a-InGaZnO₄, O atom (bonded to 1 In, 1 Ga and 2 Zn; 2.55 Å from the defect) at an O vacancy (charge +2; the missing O was bonded to 2 In and 2 Zn; nearest metals Zn at 2.0 Å, In at 2.2 Å, In at 2.5 Å, Zn at 2.6 Å and Ga at 3.1 Å) | HSE06 on r2SCAN geometries (remark: such values missed their lab check; a learned potential made the glass; includes a lasting rearrangement of the glass) | ¹⁷O QCC (C_Q): 1.33 MHz